Calculated properties

ωB97M-V/C-PCM//B3LYP-D4 with no outer waters and a literature proton hydration energy predicts that the aqueous equilibrium [LaCl(H2O)7]²⁺ + H2O ⇌ [LaCl(OH)(H2O)7]⁺ + H⁺ (remark: the same calculation in ωB97M-V/SMD missed its lab check) has a pKa at 25 °C of 6.2.
r2SCAN-D4/SMD//B3LYP-D4 with no outer waters and a literature proton hydration energy predicts that the formation of the [SnF₂(OH)]⁻ anion by H⁺ release from aqueous [SnF₂(H₂O)] (remark: the same calculation in ωB97M-V/SMD missed its lab check; the method's mean absolute error on like measurements is 4.0 log units) has a pKa at 25 °C of 5.2.
PBE0-D3(BJ)/SMD//B3LYP-D4 with no outer waters and a literature proton hydration energy gives the acid dissociation [CdCl₂(H₂O)₄] ⇌ [CdCl₂(OH)(H₂O)₂]⁻ + H₂O + H⁺ in aqueous solution (remark: the same calculation in ωB97M-V/SMD missed its lab check; the method's mean absolute error on like measurements is 4.1 log units) a pKa at 25 °C of 11.7.
r2SCAN-D4/SMD//B3LYP-D4 with no outer waters and a literature proton hydration energy gives the acid dissociation [CoCl₂(H₂O)₄] ⇌ [CoCl₂(OH)(H₂O)₂]⁻ + H₂O + H⁺ in aqueous solution (remark: the same calculation in ωB97M-V/SMD missed its lab check; the method's mean absolute error on like measurements is 4.0 log units) a pKa at 25 °C of 9.1.
PBE0-D3(BJ)/SMD//B3LYP-D4 with 12 explicit outer waters predicts that the aqueous equilibrium [NbOF(OH)3(H2O)]⁻ ⇌ [NbOF(OH)4]²⁻ + H⁺ (remark: the same calculation in ωB97M-V/SMD missed its lab check; the method's mean absolute error on like measurements is 2.2 log units) has a pKa at 25 °C of 6.5.
PBE0-D3(BJ)/SMD//B3LYP-D4 with no outer waters and a literature proton hydration energy predicts that the aqueous equilibrium [AlF3(H2O)3] ⇌ [AlF3(OH)]⁻ + 2 H2O + H⁺ (remark: the same calculation in ωB97M-V/SMD missed its lab check; the method's mean absolute error on like measurements is 4.1 log units) has a pKa at 25 °C of 0.4.
PBE0-D3(BJ)/SMD//B3LYP-D4 with 12 explicit outer waters predicts that the acid dissociation [CrCl(H₂O)₅]²⁺ ⇌ [CrCl(OH)(H₂O)₄]⁺ + H⁺ in water (remark: the same calculation in ωB97M-V/SMD missed its lab check; the method's mean absolute error on like measurements is 2.2 log units) has a pKa at 25 °C of 3.1.
r2SCAN-D4/SMD//B3LYP-D4 with 12 explicit outer waters predicts that the acid dissociation [Ce(SO₄)₂(H₂O)₅] ⇌ [Ce(SO₄)₂(OH)(H₂O)₃]⁻ + H₂O + H⁺ in aqueous solution (ligand, in any protonation state: sulfate) (remark: the same calculation in ωB97M-V/SMD missed its lab check; the method's mean absolute error on like measurements is 2.6 log units) has a pKa at 25 °C of 2.7.
PBE0-D3(BJ)/SMD//B3LYP-D4 with no outer waters and a literature proton hydration energy gives the acid ionization of [Co(NH₃)₃(H₂O)₃]³⁺ in water to H⁺ and the conjugate base [Co(NH₃)₃(OH)(H₂O)₂]²⁺ (remark: the same calculation in ωB97M-V/SMD missed its lab check; the method's mean absolute error on like measurements is 4.1 log units; a species may have a lower form) a pKa at 25 °C of 1.0.
LC-ωPBE-D3(BJ)/SMD//B3LYP-D4 with no outer waters and a literature proton hydration energy gives the aqueous equilibrium [Bi(H2O)8]³⁺ ⇌ [Bi(OH)(H2O)5]²⁺ + 2 H2O + H⁺ (remark: the same calculation in ωB97M-V/SMD missed its lab check; the method's mean absolute error on like measurements is 4.1 log units) a pKa at 25 °C of -2.1.
PBE0-D3(BJ)/SMD//B3LYP-D4 with 12 explicit outer waters predicts that the aqueous equilibrium [Mo(NH3)(H2O)5]³⁺ ⇌ [Mo(NH3)(OH)(H2O)4]²⁺ + H⁺ (remark: the same calculation in ωB97M-V/SMD missed its lab check; the method's mean absolute error on like measurements is 2.2 log units) has a pKa at 25 °C of 2.9.
r2SCAN-D4/SMD//B3LYP-D4 with 12 explicit outer waters predicts that the acid dissociation [TiO(C₂H₄O₂)(H₂O)₄]²⁺ ⇌ [TiO(C₂H₃O₂)(H₂O)₄]⁺ + H⁺ in water (ligand, in any protonation state: acetate) (remark: the same calculation in ωB97M-V/SMD missed its lab check; the method's mean absolute error on like measurements is 2.6 log units) has a pKa at 25 °C of -3.6.
ωB97M-V/SMD//B3LYP-D4 with 12 explicit outer waters plus a DLPNO-CCSD(T) correction found without them gives the dissociation of [CrO₃(OH)]⁻ into [CrO₄]²⁻ and H⁺ in water (remark: the same calculation in ωB97M-V/SMD missed its lab check; the method's mean absolute error on like measurements is 1.9 log units; a large T1 diagnostic) a pKa at 25 °C of 7.7.
ωB97M-V/SMD//B3LYP-D4 with no outer waters and a literature proton hydration energy gives the acid ionization of [Fe(C₆H₅N₃)(H₂O)₅]³⁺ in water to H⁺ and the conjugate base [Fe(C₆H₅N₃)(OH)(H₂O)₄]²⁺ (ligand, in any protonation state: benzotriazole) (remark: this method missed its lab check; the method's mean absolute error on like measurements is 4.1 log units) a pKa at 25 °C of -8.4 and a standard Gibbs energy of reaction at 25 °C of -48.1 kJ/mol.
ωB97M-V/SMD//B3LYP-D4 with 12 explicit outer waters predicts that the aqueous-phase conversion of [Ga(C₂O₄)(H₂O)₄]⁺ to [Ga(C₂O₄)(OH)(H₂O)₃] with release of H⁺ (ligand, in any protonation state: oxalate) (remark: this method missed its lab check; the method's mean absolute error on like measurements is 1.6 log units) has a pKa at 25 °C of 4.2 and a standard Gibbs energy of reaction at 25 °C of 24.2 kJ/mol.
ωB97M-V/C-PCM//B3LYP-D4 with no outer waters and a literature proton hydration energy gives the aqueous equilibrium [SiF(OH)4]⁻ ⇌ [SiO2F(OH)]²⁻ + H2O + H⁺ (remark: the same calculation in ωB97M-V/SMD missed its lab check) a pKa at 25 °C of 28.1.
DLPNO-CCSD(T)/CBS//B3LYP-D4 plus ωB97M-V/SMD solvation with no outer waters and a literature proton hydration energy predicts that the aqueous equilibrium [Zn(SO4)(H2O)5] ⇌ [Zn(SO4)(OH)(H2O)4]⁻ + H⁺ (ligand, in any protonation state: sulfate) (remark: the same calculation in ωB97M-V/SMD missed its lab check; the method's mean absolute error on like measurements is 4.4 log units) has a pKa at 25 °C of 12.1.
ωB97M-V/SMD//B3LYP-D4 with no outer waters and a literature proton hydration energy gives the aqueous equilibrium [Ti(OH)3(H2O)3] ⇌ [Ti(OH)4(H2O)]⁻ + H2O + H⁺ (remark: this method missed its lab check; the method's mean absolute error on like measurements is 4.1 log units) a pKa at 25 °C of 9.0 and a standard Gibbs energy of reaction at 25 °C of 51.3 kJ/mol.
LC-ωPBE-D3(BJ)/SMD//B3LYP-D4 with no outer waters and a literature proton hydration energy gives the dissociation of [VO₂(OH)₂]⁻ into [VO₃(OH)]²⁻ and H⁺ in water (remark: the same calculation in ωB97M-V/SMD missed its lab check; the method's mean absolute error on like measurements is 4.1 log units) a pKa at 25 °C of 17.2.
DLPNO-CCSD(T)/CBS//B3LYP-D4 plus ωB97M-V/SMD solvation with no outer waters and a literature proton hydration energy gives the loss of H⁺ and H₂O from [Te(OH)₃(H₂O)₂]⁺ to give [TeO(OH)₂(H₂O)] in water (remark: the same calculation in ωB97M-V/SMD missed its lab check; the method's mean absolute error on like measurements is 4.4 log units) a pKa at 25 °C of -0.8.
r2SCAN-D4/SMD//B3LYP-D4 with 12 explicit outer waters predicts that the acid dissociation [Al(C₂HO₄)(H₂O)₄]²⁺ ⇌ [Al(C₂O₄)(H₂O)₄]⁺ + H⁺ in water (ligand, in any protonation state: oxalate) (remark: the same calculation in ωB97M-V/SMD missed its lab check; the method's mean absolute error on like measurements is 2.6 log units) has a pKa at 25 °C of -7.4.
DLPNO-CCSD(T)/CBS//B3LYP-D4 plus ωB97M-V/SMD solvation with no outer waters and a literature proton hydration energy gives the acid dissociation [Y(OH)(H₂O)₇]²⁺ ⇌ [Y(OH)₂(H₂O)₅]⁺ + H₂O + H⁺ in water (remark: the same calculation in ωB97M-V/SMD missed its lab check; the method's mean absolute error on like measurements is 4.4 log units) a pKa at 25 °C of 9.5.
ωB97M-V/C-PCM//B3LYP-D4 with no outer waters and a literature proton hydration energy predicts that the dissociation of [MoO₂(O₂)(OH)]⁻ into [MoO₃(O₂)]²⁻ and H⁺ in water (ligand, in any protonation state: peroxide) (remark: the same calculation in ωB97M-V/SMD missed its lab check) has a pKa at 25 °C of 15.0.
ωB97M-V/SMD//B3LYP-D4 with 12 explicit outer waters gives the ionic dissociation of C₂H₄O₂S in liquid H2O yielding C₂H₃O₂S⁻ + H⁺ (ligand, in any protonation state: thioglycolate) (remark: the method's mean absolute error on like measurements is 1.1 log units) a pKa at 25 °C of 4.8 and a standard Gibbs energy of reaction at 25 °C of 27.5 kJ/mol.